Computed values

| Formula | Space group | Method | Remark | Pugh's ductility index (B/G) | Longitudinal speed of sound [km s⁻¹] | Transverse elastic wave velocity v_t [km s⁻¹] | Debye-averaged speed of sound [km s⁻¹] | Debye temperature [K] | Minimum phonon thermal conductivity [W/(m K)] |
|---|---|---|---|---|---|---|---|---|---|
| LaNiBC | P4/nmm | r2SCAN | metallic, and in good metals electrons carry most of the heat | 2.16 | 5.89 | 3.15 | 3.52 | 436 | 1.2 |
| MgMn3Se4 | Pmn21 | r2SCAN+rVV10 | - | 3.79 | 4.16 | 1.84 | 2.07 | 211 | 0.51 |